Simulation summary

Task: estimate the HSE06 result for triclinic Ti3La2O9 [P-1].
Answer: computed band-gap energy 4.23 eV

Task: estimate the HSE06 result for monoclinic ordered PtGe0.5Si0.5 [P21/m].
Answer: computed band-gap energy 0.00 eV

Task: estimate the HSE06 result for monoclinic CsEuN3H6 [C2/c].
Answer: computed band-gap energy 0.53 eV

Task: estimate the HSE06 result for LiPuClF4 [C2/m].
Answer: computed band-gap energy 2.85 eV